First-principles data

1. Hf2NbN2 in #166: PET-MAD-S 1.6 (machine-learned potential) heat of formation -1.29 eV/atom
2. W3Rh in #225: PET-OMat-S (machine-learned potential) softest optical mode frequency at q = 0 (negative if unstable) -51.62 cm^-1
3. Mn2OSe in #122, lattice fixed to that of Zn2OSe: r²SCAN density of states within about 0.2 eV of the Fermi energy 0.094 states/eV per atom, near-EF spin polarization 23.42 %, maximum site-projected spin moment 4.100 Bohr magnetons
4. CuAg in #227: LDA (remark: doubtful) density of states within about 0.2 eV of the Fermi energy 0.297 states/eV per atom
5. BaSr3Au4Sn2 in #5: LDA calculated bandgap 0.00 eV
6. Ti2Ni2Cu2InAl in #115: rVV10 calculated bandgap 0.00 eV
7. HfTeH2 in #160: HSE06 (remark: without LO-TO splitting) maximum zone-center phonon frequency (no LO-TO splitting) 1299 cm^-1
8. MgInAlSe4 in #82: PET-MAD-S 1.6 (machine-learned potential) atomic volume 27.4 Å3/atom
9. spinel MgV2O4 in #227, (001) plane strained biaxially by +1%: r2SCAN+D3(BJ)-ATM (remark: not the ground state) magnetic moment 0.57 Bohr magnetons per atom
10. BaIr2Ru in #160: r2SCAN+rVV10 heat of formation 0.11 eV/atom
11. Zn5SeTe4 in #119: r²SCAN electron effective mass 0.12 m_0
12. KAgRbIrH6 in #216: PBEsol heat of formation -0.09 eV/atom
13. In3PAs2 in #139: PBEsol B0 75 GPa
14. TaVMoRu in #99, (100) plane strained biaxially by +1%: HSE06 atomic volume 15.1 Å3/atom
15. VMoGe4 in #12: SevenNet-0 (machine-learned potential) softest optical mode frequency at q = 0 (negative if unstable) 49.51 cm^-1
16. chalcopyrite CuInSe2, uniaxial strain ∥ [110]: -1.6%: r²SCAN avg. transverse strain εT 0.517 %